Calculated properties

Calculations on Pb at the Si position (Pb_Si) in β-silicon nitride (charge -1, spin 1/2, about Cs symmetry) with HSE06 hybrid DFT (remark: this charge is never the stable one) yield a combined contribution of all nitrogen atoms to the net spin magnetisation of 0.65 electrons, a combined contribution of all lead atoms to the net spin magnetisation of 0.29 electrons and a combined contribution of all silicon atoms to the net spin magnetisation of 0.06 electrons.